DFT results

Within DFT (r2SCAN), trigonal SrCaNi2As2 (P-3m1, #164) is found to have a Ni–As nearest-neighbor distance of 2.32 Å, a Ca–As nearest-neighbor distance of 3.12 Å and a Sr–Ni nearest-neighbor distance of 3.25 Å.

Within r2SCAN+rVV10, orthorhombic Ru2BrCl5 (Pmmn, #59) is found to have a Ru–Cl nearest-neighbor distance of 2.35 Å and a Ru–Br nearest-neighbor distance of 2.48 Å.

ScZrNi4Al2 (P-6m2) was studied in DFT (r2SCAN), where its Ni–Al nearest-neighbor distance equals 2.43 Å, its Zr–Ni nearest-neighbor distance equals 2.67 Å and its Sc–Ni nearest-neighbor distance equals 2.70 Å.

Within DFT (r2SCAN), orthorhombic Au3Al (Immm, #71) is found to have an Au–Al nearest-neighbor distance of 2.63 Å.

rhombohedral Sr2Pt7 (R-3m, #166) was studied in DFT (r2SCAN), where its closest Pt–Pt contact distance equals 2.67 Å and its Sr–Pt nearest-neighbor distance equals 3.14 Å.

Within DFT (r2SCAN), triclinic LuSc3(BO3)4 (P-1, #2) is found to have a B–O nearest-neighbor distance of 1.37 Å, a Sc–O nearest-neighbor distance of 2.09 Å and a Lu–O nearest-neighbor distance of 2.22 Å.

Within DFT (r2SCAN), Ba2AgAu4Zn3 (P-4m2) is found to have an Au–Zn nearest-neighbor distance of 2.59 Å, an Ag–Au nearest-neighbor distance of 2.76 Å and a Ba–Au nearest-neighbor distance of 3.47 Å.

Within DFT (r2SCAN), trigonal LiYZn2Ge2 (P-3m1, #164) is found to have a Zn–Ge nearest-neighbor distance of 2.48 Å, a Li–Zn nearest-neighbor distance of 2.70 Å and an Y–Ge nearest-neighbor distance of 3.00 Å.